Compound  Case  Functional  Remark  Size of the quadrupole coupling C_Q of ¹¹⁵In (mean over the 8 sites where it's bonded to 5 O) [MHz]
amorphous InGaZnO4  metal with a share of the trapped electrons at an O vacancy (charge 0)  LAK on r2SCAN geometries  such values missed their lab check, which had only other elements; a learned potential made the glass; some sites may ionize in a larger cell; some sites include a lasting rearrangement of the glass  209